Computed values

compound; space group; case; experiment; theory; result
inverse perovskite Pr₃InN; -; -; -; r2SCAN meta-GGA; "density 6.98 g/cm³; energy above competing phases -104 meV/atom; states at Fermi level 0.36 per eV per atom"
BaCuO2(O2); P-1; -; -; r²SCAN+U; "density 4.89 g/cm³; energy above competing phases 54 meV/atom"
ordered Ta₀.₁₂₅Nb₀.₈₇₅; I4/mmm, #139; -; -; r2SCAN meta-GGA; "density 9.56 g/cm³; energy above competing phases 1 meV/atom; cohesive energy 6.59 eV/atom; states at Fermi level 1.40 per eV per atom"
HfNb₂Mo; F4̄3m, #216; -; -; r2SCAN meta-GGA; "density 10.58 g/cm³; energy above competing phases 117 meV/atom; cohesive energy 6.17 eV/atom; states at Fermi level 1.40 per eV per atom"
Y₅Ru₂; C2/c, #15; -; -; r2SCAN meta-GGA; "density 5.88 g/cm³; energy above competing phases -6 meV/atom; cohesive energy 5.07 eV/atom; states at Fermi level 0.78 per eV per atom"
β-WB; -; -; "density = 15.73 g/cm³ (orthorhombic high-temperature form); WB (tetragonal, I41/amd): cohesive energy = 7.73 eV per atom (atomization energy from thermochemical data at 298 K)"; r2SCAN meta-GGA; "density 15.62 g/cm³; cohesive energy 7.44 eV/atom; states at Fermi level 0.381 per eV per atom"
Na₃Cu₂FeO₆; C2/m, #12; -; -; r²SCAN+U; "density 4.70 g/cm³; energy above competing phases 30 meV/atom"
MgPd₈Sb₂; P4/mmm, #123; -; -; r2SCAN meta-GGA; "density 10.07 g/cm³; energy above competing phases 173 meV/atom; cohesive energy 3.91 eV/atom; states at Fermi level 0.31 per eV per atom"
Co₄GaGe₃; R3, #146; -; -; OFR2; "density 9.09 g/cm³; states at Fermi level 0.68 per eV per atom"
tetragonal Nb₄N₃; -; -; NbN0.75 (alloy, tetragonal, I4/mmm): density = 8.32 g/cm³ (300 K, 42.9 at.% N); DFT-LDA; "density 8.56 g/cm³; energy above competing phases 43 meV/atom; states at Fermi level 0.39 per eV per atom"
Fe₂IrGa; F4̄3m, #216; -; -; r2SCAN meta-GGA; "density 11.97 g/cm³; energy above competing phases 22 meV/atom; cohesive energy 5.08 eV/atom; states at Fermi level 0.63 per eV per atom"
Fe₈AuSe₁₅; P1, #1; -; -; r2SCAN meta-GGA; "density 6.45 g/cm³; energy above competing phases 145 meV/atom; cohesive energy 3.47 eV/atom"
La₂Ni₄ZnGe₃; P4̄m2, #115; -; -; r2SCAN meta-GGA; "density 7.76 g/cm³; energy above competing phases -4 meV/atom; cohesive energy 4.59 eV/atom; states at Fermi level 0.60 per eV per atom"
PbMg₇Hg₄Zn₄S₁₆; I4̄, #82; spin polarization neglected; -; r²SCANh; density 4.38 g/cm³
Hf₂V₃Co; P6₃/mmc, #194; -; -; r2SCAN meta-GGA; "density 10.19 g/cm³; energy above competing phases 14 meV/atom; cohesive energy 5.38 eV/atom; states at Fermi level 0.72 per eV per atom"
HgZnTe2; I-42d; -; -; r²SCAN+rVV10; "density 6.94 g/cm³; energy above competing phases 3 meV/atom; cohesive energy 2.20 eV/atom"
PbZr₄S₈; R3̄m, #166; -; -; r2SCAN meta-GGA; "density 4.21 g/cm³; energy above competing phases 23 meV/atom; cohesive energy 5.40 eV/atom; states at Fermi level 0.41 per eV per atom"
HfGe₁₆Si₁₅S₄₈; P1, #1; -; -; r²SCAN+D4; "density 2.89 g/cm³; energy above competing phases 41 meV/atom"
CsPO₃; Pnma, #62; -; -; r2SCAN meta-GGA; "density 3.55 g/cm³; energy above competing phases 13 meV/atom; cohesive energy 4.96 eV/atom"
BaDyCuTe₃; Cmcm, #63; -; -; r²SCAN+rVV10; "density 6.69 g/cm³; energy above competing phases -35 meV/atom"
Pr2Rh3Si; R-3m; -; -; r2SCAN meta-GGA; "density 9.33 g/cm³; energy above competing phases 58 meV/atom; states at Fermi level 0.50 per eV per atom"
MgZnS2; Pna21; -; -; r2SCAN meta-GGA; "density 3.03 g/cm³; energy above competing phases 21 meV/atom; cohesive energy 3.57 eV/atom"
Zn2O(SO4); C2/m; -; -; r²SCAN+rVV10; "density 4.15 g/cm³; energy above competing phases 25 meV/atom; cohesive energy 4.16 eV/atom"
NaNdO₂; R3̄m, #166; -; -; r2SCAN meta-GGA; "density 5.41 g/cm³; energy above competing phases 42 meV/atom"